DFT results

When AgZnGaS3 (space group I-42d) is calculated with a fit to the RPA's screening (on r2SCAN's bands), the inverse range of the screening is 1.28 Å⁻¹. When Y5AsSe4 (space group Immm) is calculated with DFT-r2SCAN, the bulk modulus is 84 GPa.